formula & case & method & remark & ¹⁷O QCC (C_Q) [MHz] \\
\hline
reduced-density amorphous InGaZnO$_4$ (ρ = 5.53 g cm⁻³) & O atom (bonded to 1 Ga and 2 Zn; 3.49 Å from the defect) at an O vacancy (charge 0; the missing O was bonded to 1 Ga and 2 Zn; nearest metals Ga at 1.4 Å, Zn at 1.8 Å, Ga at 2.9 Å, Zn at 3.1 Å and Ga at 3.8 Å) & HSE06 on r2SCAN geometries & such values missed their lab check; a learned potential made the glass & -5.67 \\